Computed values

At the WC level, the (100) B19 WIr surface (thickness t = 8.9 Å) shows a work function Φ of 5.13 eV.
At the DFT-PBEsol level, a (100) film of ThSb₂ (about 9 Å thick, with bismuth in place of the outermost antimony) shows a work function Φ of 4.74 eV.
According to PW91, the (001) WMo₂ surface [Fmmm] (thickness t = 20.0 Å) has a work function Φ of 4.15 eV.
According to PBE+D3(BJ), a sheet of CuGaI₄ [C2/m] (3-layer stack) has a work function Φ of 4.99 eV.
According to DFT-PBEsol, the (11-20) surface of NiCuAl3 [P3m1] (8.1 Å film) has a work function Φ of 4.70 eV.
At the DFT-PBE level, the (010) Au₂InSb surface [P2₁/m] (thickness t = 8.6 Å) shows a work function Φ of 4.21 eV.
At the DFT-r2SCAN level, the (001) bcc In surface (thickness t = 9.5 Å) shows a work function Φ of 4.00 eV. Experimentally, In (I4/mmm) has a work function of 4.09 eV (polycrystal, photoelectric effect).
According to DFT-PBE, a (001) film of CrP (about 9 Å thick, with arsenic in place of the outermost phosphorus) (remark: doubtful) has a work function Φ of 4.82 eV.